{"formula": "Ga2SiS5", "sg": "C2/m", "xc": "r2SCAN+rVV10", "volume per atom [Å³/atom]": 23}
{"formula": "TaAlNiO₆", "sg": "Pbcn", "xc": "r2SCAN+U", "net magnetization [μB/atom]": 0.0}